First-principles data

Formula	Symmetry	Case	Functional	Heat of solution of W [eV]	Heat of solution of W at saturation [eV]	Change of volume by one atom of W [Å³]
ZrTa2N	P4/nmm	dilute W solute	r²SCAN	-0.14	0.12	-2.0
B1 HfN	-	W in dilute solid solution	r²SCAN	2.55	2.55	-2.7
Ru$_{3}$Ta	Pm$\bar{3}$m	W in dilute solid solution	r²SCAN	-0.37	-0.06	-1.7
Hf$_{3}$C$_{2}$N	P$\bar{3}$m1	W in dilute solid solution	r²SCAN	0.26	0.62	-5.1